Calculated properties

Calculations on orthorhombic La$_{7}$AsS$_{5}$ (Cmcm, no. 63) with r²SCAN+rVV10 yield a mean atoms-in-molecules (AIM) basin volume for La of 24.5 Å3, a mean atoms-in-molecules (AIM) basin volume for As of 34.3 Å3 and a mean atoms-in-molecules (AIM) basin volume for S of 27.7 Å3.
Calculations on orthorhombic Y$_{2}$Ga$_{3}$ (Fdd2, no. 43) with DFT (r2SCAN) yield a K$_{0}$ of 78 GPa.